Calculated properties

PBEsol+U run on tetragonal Sr2Ti2Sb2OF2 [I4/mmm], +0.75% (001) biaxial strain finished: mean density of states in a window of roughly ±0.2 eV centred on E_F = 0.387 states/eV per atom
LAK run on tetragonal Ag5Li3 [P4/mmm], P = 6 GPa finished: mean density of states in a window of roughly ±0.2 eV centred on E_F = 0.307 states/eV per atom
r²SCAN run on orthorhombic TiVGe4 [F222], +1.6% (001) biaxial strain finished: mean density of states in a window of roughly ±0.2 eV centred on E_F = 0.445 states/eV per atom, strain energy E_s = 5.225 meV per atom, mean biaxial stress (tension positive) = 3.495 GPa
GGA-PBEsol run on monoclinic Ag2HgSiSe3Te [Cm], +1.5% biaxial (010) strain at constant perpendicular cell length finished: mean density of states in a window of roughly ±0.2 eV centred on E_F = 0.070 states/eV per atom, strain energy E_s = 4.120 meV per atom, mean biaxial stress (tension positive) = 1.663 GPa
optB88-vdW run on trigonal Hf2NbS3Te3 [P3m1] finished: mean density of states in a window of roughly ±0.2 eV centred on E_F = 0.500 states/eV per atom
r²SCAN run on tetragonal Na3OsS4 [I4/mmm] finished: mean density of states in a window of roughly ±0.2 eV centred on E_F = 0.600 states/eV per atom
GGA-PBEsol run on Co4Cu5Ni [P2/m], +1.6% uniaxial strain along [100] finished: mean density of states in a window of roughly ±0.2 eV centred on E_F = 1.099 states/eV per atom, near-E_F spin polarization = -65.14 %, largest local spin magnetic moment μ_spin = 1.659 μB, strain energy E_s = 1.571 meV per atom, uniaxial stress (+ tensile, − compressive) = 3.199 GPa
r²SCAN run on Ta3Al4 [I4/mmm], on the lattice of Mo3Al4 finished: mean density of states in a window of roughly ±0.2 eV centred on E_F = 0.619 states/eV per atom
OFR2 run on Ta3W2Mo3 [Immm] finished: mean density of states in a window of roughly ±0.2 eV centred on E_F = 0.472 states/eV per atom
rMS-RPBEl run on tetragonal Ti4NbCo5 [P4/mmm], P = 4 GPa (remark: doubtful) finished: mean density of states in a window of roughly ±0.2 eV centred on E_F = 0.734 states/eV per atom, largest local spin magnetic moment μ_spin = 1.124 μB
AM05 run on rhombohedral Mg2HfSbO6 [R3] (remark: doubtful: the average over energy may be far from the value at the Fermi level itself, and can even change the other way) finished: mean density of states in a window of roughly ±0.2 eV centred on E_F = 0.419 states/eV per atom
r²SCAN run on tetragonal CuTi4Al5 [P4/mmm] finished: mean density of states in a window of roughly ±0.2 eV centred on E_F = 0.653 states/eV per atom
HSE run on trigonal CS2 [P-3m1] finished: mean density of states in a window of roughly ±0.2 eV centred on E_F = 0.297 states/eV per atom, average Fermi velocity = 8.626 10⁵ m/s
r²SCAN run on monoclinic Au3Cu7 [C2/m], uniaxial strain ε = +1.2% along [100] finished: mean density of states in a window of roughly ±0.2 eV centred on E_F = 0.274 states/eV per atom, strain energy E_s = 0.813 meV per atom, uniaxial stress (+ tensile, − compressive) = 1.444 GPa
r²SCAN run on orthorhombic V3Cr3Ge2 [Pmm2] finished: mean density of states in a window of roughly ±0.2 eV centred on E_F = 0.458 states/eV per atom
BEEF-vdW run on tetragonal YPd5Se [P4/mmm] finished: mean density of states in a window of roughly ±0.2 eV centred on E_F = 0.530 states/eV per atom